Simulation summary

crystal	system	method	remark	energy change on adsorption of the intact molecule (negative if bound) [eV]
a-HfO2 (6.7 OH/nm²)	HfCl4 adsorbed on a full inhibitor layer of acetylacetone (enol) (bound by Hacac + OH* → C5H7O2* + H2O; 3.3 per nm²), less one molecule per cell,, lateral cell area: 1.19 nm²	ωB97M-V//r2SCAN+rVV10	not checked against measurements; one patch of a glass that a learned potential made	-1.62
TiN(111) with F adsorbed at full coverage in the would-be N positions of the next layer	bis(ethylcyclopentadienyl)ruthenium adsorbed, lateral cell area: 0.93 nm²	RPBE//r2SCAN+rVV10	not checked against measurements	0.22
clean Ru(0001)	tricarbonyl(trimethylenemethane)ruthenium adsorbed on a full inhibitor layer of imidazole (bound by imidazole → C3H3N2* + ½ H2; 4.4 per nm²), lateral cell area: 1.57 nm²	optB88-vdW//r2SCAN+rVV10	not checked against measurements	-0.78
disordered RuO2/Ru(0001) with 3.8 OH nm⁻², a stand-in for ruthenium's native oxide	tetrakis(dimethylamido)hafnium adsorbed on a full inhibitor layer of pyridine (bound by pyridine → pyridine*; 1.9 per nm²), less one molecule per cell,, lateral cell area: 1.57 nm²	r2SCAN+rVV10	not checked against measurements; one patch of a glass that a learned potential made	-2.05
OH-terminated a-MoO3 (4.1 OH/nm²) as a model for molybdenum native oxide	H2 adsorbed on a full inhibitor layer of ethanol (bound by EtOH + OH* → C2H5O* + H2O; 3.4 per nm²), lateral cell area: 1.46 nm²	optB88-vdW//r2SCAN+rVV10	r2SCAN+rVV10 missed its lab check on layers' densities and losses; one patch of a glass that a learned potential made	-0.17
clean Co(0001)	tetrakis(dimethylamido)hafnium adsorbed on a full inhibitor layer of butylphosphonic acid (bound by BuPO3H2 → PC4H10O3* + ½ H2; 5.4 per nm²), less one molecule per cell,, lateral cell area: 1.47 nm²	rev-vdW-DF2//r2SCAN+rVV10	not checked against measurements	-0.61
clean Mo(110)	AlCl3 adsorbed on a full inhibitor layer of (dimethylamino)trimethylsilane (bound by SiMe3(NMe2) → SiC5H14N* + ½ H2; 2.0 per nm²), lateral cell area: 1.54 nm²	rev-vdW-DF2//r2SCAN+rVV10	not checked against measurements; the inhibitors move aside, over an unknown barrier	-1.99
clean W(110)	NH3 adsorbed on a full inhibitor layer of aniline (bound by aniline → C6H6N* + ½ H2; 2.7 per nm²), lateral cell area: 1.48 nm²	optB88-vdW//r2SCAN+rVV10	r2SCAN+rVV10 missed its lab check on layers' densities and losses; includes a rearrangement of the surface	-0.29